First-principles data

We ran HSE06 on a Zr-on-Li substitution (site 2 of 2) in Föppl-structure LiO (1 in every 16 substituted) and found that its unit-cell parameter a is 3.098 Å, its c is 8.257 Å, its average of the 6 shortest interatomic distances from the doping site is 2.071 Å and its relative change in volume per atom is 7.052 %. We ran PBEsol on a Pb-on-Ga substitution (site 2 of 2) in CrRh₄CuGa₂ (space group P4/mmm) (1 in every 8 substituted) and found that its unit-cell parameter a is 4.203 Å, its c is 6.048 Å, its average of the 8 shortest interatomic distances from the doping site is 2.685 Å and its relative change in volume per atom is 2.155 %. When a P-on-C substitution (next to 3 Hf and 3 Zr) in Hf₄Zr₃C₂N₅ (space group Cm) (1 in every 6 substituted) is calculated with r2SCAN, the unit-cell parameter a is 5.661 Å, the unit-cell parameter b is 3.268 Å, the c is 18.72 Å, the average of the 6 shortest interatomic distances from the doping site is 2.467 Å and the relative change in volume per atom is 1.953 %. We ran r2SCAN on a Nb-on-Ta substitution (site 1 of 2) in LaYTa₂O₈ (space group C2) (1 in every 4 substituted) and found that its unit-cell parameter a is 7.137 Å, its unit-cell parameter b is 11.21 Å, its c is 5.125 Å, its average of the 4 shortest interatomic distances from the doping site is 1.894 Å and its relative change in volume per atom is 0.048 %. When CoNi₇Ge₄ (space group Pm) is calculated with r2SCAN, the unit-cell parameter a is 5.117 Å, the unit-cell parameter b is 3.755 Å and the c is 7.187 Å. When a Hf-on-Cu substitution in AgCu₂PS₄ (space group Pmn2₁) (Hf doping level: 12.5%) is calculated with PBEsol, the unit-cell parameter a is 7.485 Å, the unit-cell parameter b is 6.139 Å, the c is 6.429 Å, the average of the 4 shortest interatomic distances from the doping site is 2.470 Å and the relative change in volume per atom is 2.876 %. We ran HSE06 on YNiF₅ (space group C2/c) (remark: not the ground state) and found that its unit-cell parameter a is 8.958 Å, its unit-cell parameter b is 6.561 Å, its c is 7.529 Å, its ρ is 4.007 g/cc, its mean nearest-neighbour distance is 2.019 Å and its angle between the a and c axes of the conventional cell is 114.7 deg. When Ga substituting for In (next to 6 Au and 4 Cu) in Au3CuIn2 (space group P4mm) (1 in 8) is calculated with r2SCAN, the unit-cell parameter a is 3.596 Å, the c is 8.406 Å, the average of the 10 shortest interatomic distances from the doping site is 2.807 Å and the relative change in volume per atom is -1.271 %. When an Al-on-Cu substitution (site 1 of 2) in kesterite-type Cu₂ZnSnSe₄ (1 in every 8 substituted) is calculated with r2SCAN, the unit-cell parameter a is 5.749 Å, the c is 11.45 Å, the average of the 4 shortest interatomic distances from the doping site is 2.428 Å and the relative change in volume per atom is 2.331 %. When a (010)-oriented film of InBi (ca. 8 Å thick, in the ordered crystal's own setting) is calculated with PBEsol, the unit-cell parameter a is 3.290 Å, the unit-cell parameter b is 6.220 Å, the mean nearest-neighbour distance is 3.110 Å and the thickness excluding van der Waals radii is 5.653 Å. When a Bi-on-Sn substitution in a sheet of ordered Sn₀.₅Ge₀.₅Se₂ (1 in every 4 substituted) is calculated with r2SCAN, the unit-cell parameter a is 6.459 Å, the unit-cell parameter b is 7.524 Å, the thickness excluding van der Waals radii is 3.171 Å, the average of the 6 shortest interatomic distances from the doping site is 2.828 Å and the change in the in-plane area per atom is 1.167 %. When an Au-on-Cd substitution in chalcopyrite CdSiAs₂ (1 in every 10 substituted) is calculated with r2SCAN, the unit-cell parameter a is 5.919 Å, the c is 10.87 Å, the average of the 4 shortest interatomic distances from the doping site is 2.554 Å and the relative change in volume per atom is -0.620 %. We ran r2SCAN on a Cd-on-Pd substitution in Pt₅Pd (space group P4/mmm) (1 in every 4 substituted) and found that its unit-cell parameter a is 2.780 Å, its c is 11.93 Å, its average of the 12 shortest interatomic distances from the doping site is 2.811 Å and its relative change in volume per atom is 0.964 %. When SrLa₅Au₆ (space group Cmmm) is calculated with r2SCAN, the unit-cell parameter a is 5.327 Å, the unit-cell parameter b is 16.05 Å, the c is 7.566 Å, the ρ is 10.08 g/cc, the mean nearest-neighbour distance is 3.214 Å and the shortest interatomic contact is 3.190 Å. We ran r2SCAN on H3Fe2O3Cl (space group R-3m) and found that its unit-cell parameter a is 6.935 Å and its c is 14.40 Å. We ran PBEsol on a (110)-oriented film of Ru₂AuAl₃ (ca. 11 Å thick, in the ordered crystal's own setting) and found that its unit-cell parameter a is 4.341 Å, its unit-cell parameter b is 8.865 Å, its mean nearest-neighbour distance is 2.539 Å and its thickness excluding van der Waals radii is 8.921 Å. We ran r2SCAN on NiAuIn4 (space group P4/mmm) and found that its unit-cell parameter a is 4.450 Å and its c is 6.503 Å. When Ti substituting for Sc in ScTe2 (space group C2/m) (1 in 10) is calculated with r2SCAN, the unit-cell parameter a is 7.171 Å, the unit-cell parameter b is 13.72 Å, the c is 3.992 Å, the average of the 8 shortest interatomic distances from the doping site is 2.986 Å and the relative change in volume per atom is -1.028 %. As measured, Ni3C (R-3c) has a = 4.553, c = 12.92 Å (rhombohedral, hexagonal axes). As measured, Ni3C (trigonal, R-3c) has a density of 7.957 g/cm³. We ran r2SCAN on Ni₃C (space group R3̄c) and found that its unit-cell parameter a is 4.551 Å, its c is 12.82 Å, its ρ is 8.149 g/cc, its mean nearest-neighbour distance is 1.867 Å and its average bond length from Ni to its 2 closest atoms is 1.867 Å. We ran r2SCAN on a Si-on-P substitution (site 4 of 4) in In₃GaP₂As₂ (space group R3m) (1 in every 12 substituted) and found that its unit-cell parameter a is 4.167 Å, its c is 82.22 Å, its average of the 4 shortest interatomic distances from the doping site is 2.551 Å and its relative change in volume per atom is 0.275 %. When a Cu-on-Al substitution (site 2 of 2) in CaAl₄O₇ (space group C2/c) (1 in every 16 substituted) is calculated with HSE06, the unit-cell parameter a is 12.92 Å, the unit-cell parameter b is 8.889 Å, the c is 5.454 Å, the average of the 4 shortest interatomic distances from the doping site is 1.852 Å and the relative change in volume per atom is 0.651 %. We ran PBEsol on a Bi-on-Te substitution in AgTeF₆ (space group P3̄1c) (1 in every 4 substituted) and found that its unit-cell parameter a is 5.710 Å, its c is 10.45 Å, its average of the 6 shortest interatomic distances from the doping site is 2.102 Å and its relative change in volume per atom is -0.904 %. When an Au-on-Pd substitution in Pt₉Pd₂Sb (space group P4/mmm) (1 in every 8 substituted) is calculated with r2SCAN, the unit-cell parameter a is 4.008 Å, the c is 11.70 Å, the average of the 12 shortest interatomic distances from the doping site is 2.821 Å and the relative change in volume per atom is 0.366 %. We ran PBEsol on CoPt3Ni3 (space group R3m) and found that its unit-cell parameter a is 2.648 Å, its c is 44.07 Å, its ρ is 15.27 g/cc, its mean nearest-neighbour distance is 2.500 Å and its shortest interatomic contact is 2.410 Å. When Te substituting for S in a sheet of InBiS (1 in 12) is calculated with r2SCAN, the unit-cell parameter a is 4.097 Å, the unit-cell parameter b is 7.992 Å, the thickness excluding van der Waals radii is 3.664 Å, the average of the 3 shortest interatomic distances from the doping site is 2.886 Å and the change in the in-plane area per atom is 0.816 %. We ran HSE06 on Hf₂PtNiGe₂ (space group Cm) and found that its unit-cell parameter a is 7.310 Å, its unit-cell parameter b is 4.222 Å, its c is 7.311 Å, its ρ is 11.80 g/cc, its mean nearest-neighbour distance is 2.538 Å and its average bond length from Ni to its 8 closest atoms is 2.547 Å. When a Bi-on-Mg substitution in MgPb₂SnS₄ (space group P1̄) (1 in every 4 substituted) is calculated with r2SCAN, the unit-cell parameter a is 4.064 Å, the unit-cell parameter b is 7.164 Å, the c is 7.146 Å, the average of the 6 shortest interatomic distances from the doping site is 2.851 Å and the relative change in volume per atom is 2.269 %. When RuPtNi₂ (space group P4/mmm) is calculated with r2SCAN, the unit-cell parameter a is 2.644 Å and the c is 7.142 Å. When an Al-on-Cd substitution (site 2 of 3) in Cd₅HgSSe₅ (space group R3) (1 in every 10 substituted) is calculated with r2SCAN, the unit-cell parameter a is 7.452 Å, the c is 21.09 Å, the average of the 4 shortest interatomic distances from the doping site is 2.403 Å and the relative change in volume per atom is -0.536 %. We ran r2SCAN on Ba2P7Br (space group P21/m) and found that its unit-cell parameter a is 6.372 Å, its unit-cell parameter b is 6.918 Å and its c is 11.98 Å. We ran r2SCAN on a Na-on-Mo substitution in gamma-MoC (1 in every 18 substituted) and found that its unit-cell parameter a is 2.928 Å, its c is 2.811 Å, its average of the 6 shortest interatomic distances from the doping site is 2.341 Å and its relative change in volume per atom is 0.912 %. We ran r2SCAN on a Si-on-N substitution (next to 3 Ga and 1 In) in InGa₃N₂As₂ (space group R3m) (1 in every 8 substituted) and found that its unit-cell parameter a is 3.668 Å, its c is 37.81 Å, its average of the 4 shortest interatomic distances from the doping site is 2.405 Å and its relative change in volume per atom is 2.890 %.